| crystal | space group | case | experimental value | method | result |
|---|---|---|---|---|---|
| WZ aluminium arsenide | - | - | AlAs (zincblende, F-43m): smallest direct gap = 3.14 eV (300 K, transmission) | HSE06@PBE | calculated smallest direct gap 2.510 eV |
| ordered Hf0.5Zr0.25Ti0.25O2 | C222 | (001) biaxial strain, ε = +3.6% | - | GW (G₀W₀@PBEsol) | calculated band gap 4.87 eV |
| Ge2Bi2STe4 | R3m | - | - | vdW-DF-C09 | hole mass (harmonic mean over directions) 0.731 m_e |
| In2GaAsSb2 | Imm2 | +3.6% (010) biaxial strain, out-of-plane dimension fixed | - | GGA-PBEsol | energy relative to the unstrained cell 25.32 meV/atom; mean in-plane stress, positive in tension 3.471 GPa |
| Pb2TeSeO6 | Pm | - | - | GGA-PBEsol | calculated smallest direct gap 2.508 eV |
| ordered In0.5GaAl0.5O3 | R3 | ε = +3% along [0001], all other strain components zero | - | GGA-PBEsol | mean distance to the nearest neighbour 1.945 Å; shortest distance from Ga to its first shell of neighbours 1.955 Å; longest distance from Ga to its first shell of neighbours 2.145 Å |
| GaGeSbSe4 | I-4m2 | external pressure of 1.5 GPa | - | CHGNet 0.3.0 (machine-learned potential) | volume 24.4 Å³/atom |
| ordered Sn0.2Ge0.8 | R3m | (010) biaxial strain, ε = +1.2% | - | MACE-MPA-0 (machine-learned potential) | energy relative to the unstrained cell 2.578 meV/atom; mean in-plane stress, positive in tension 1.327 GPa |